{"formula": "ordered Cd0.5Zn0.5As2", "sg": "P2_1/c", "xc": "HSE06 hybrid DFT", "calculated smallest direct gap [eV]": 0.97}
{"formula": "Cd3Hg3CsGeAs3Se12", "sg": "R3", "xc": "HSE06 hybrid DFT", "calculated smallest direct gap [eV]": 2.47}
{"formula": "HgYTlTe3", "sg": "Cmcm", "xc": "HSE06 hybrid DFT", "calculated smallest direct gap [eV]": 1.81, "calculated band gap in the presence of spin-orbit coupling [eV]": 1.31}
{"formula": "calcium metaniobate", "sg": "P-3", "xc": "PBE0", "calculated smallest direct gap [eV]": 6.26, "calculated band gap in the presence of spin-orbit coupling [eV]": 6.26, "density [g/cm3]": 4.46, "formation energy ΔEcp relative to the most competing phases [meV/atom]": 24, "measured": "CaNb2O6 (fersmite, Pbcn): density 4.79 g/cm³ (natural mineral, about 6 wt% rare-earth oxides and 2 wt% TiO2)"}